Calculated properties

Pt2AuTe3 in P-3m1, #164 by optB88-vdW -> electronic density of states near the Fermi level (within about 0.4 eV) 0.408 states/eV per atom
RhPtGe in F-43m, (110) surface, 4.1 Å film by r²SCAN+SOC -> electronic density of states near the Fermi level (within about 0.2 eV) 0.957 states/eV per atom